Simulation summary

Calculations on the point defect Sc(Cd) in zinc-blende CdTe (charge +1, atom: Te with 1 Sc at 2.81 Å and 3 Cd at 2.90 Å, 2.8 Å from the defect) with PBEsol ΔSCF on r²SCAN geometries (remark: such values missed their lab check, which had only other elements) yield a Te 3d XPS chemical shift relative to the defect-free host of 0.32 eV.